Computed values

Calculations on a vacancy of O in bixbyite In2O3 [Ia-3] (charge +1, spin 1/2, about C1 symmetry, nucleus: In with 6 O at 2.13 to 2.22 Å, 6.74 Å from the atom with the most spin) with HSE06 hybrid DFT (remark: probably depends on the cell's size; the isotropic part lacks core polarization) yield a principal ¹¹⁵In hyperfine value (smallest in size) of 167 MHz, a principal ¹¹⁵In hyperfine value (middle in size) of 167 MHz and a principal ¹¹⁵In hyperfine value (largest in size) of 172 MHz.

With HSE06 hybrid DFT, we obtain for a vacancy of In next to interstitial H in InGaZnO4 [P2/m] (Ga and Zn ordered in rows, charge -1, spin 1/2, on the In site with 6 O at a mean 2.19 Å, about Cs symmetry, nucleus: In with 6 O at 2.10 to 2.27 Å, 2.23 Å from the atom with the most spin, mean of 2 alike) (remark: the isotropic part lacks core polarization) a principal ¹¹⁵In hyperfine value (smallest in size) of -74.7 MHz, a principal ¹¹⁵In hyperfine value (middle in size) of -75.8 MHz and a principal ¹¹⁵In hyperfine value (largest in size) of -81.7 MHz.